Simulation summary

r2SCAN run on HfSeH2 in R3m, No. 160, As_{Se}, 1 out of 16 finished: lattice parameter a = 3.470 Å, c-axis length = 13.75 Å, average nearest-neighbor distance at the 14-coordinate dopant site = 2.873 Å, relative change in mean atomic volume = -0.130 %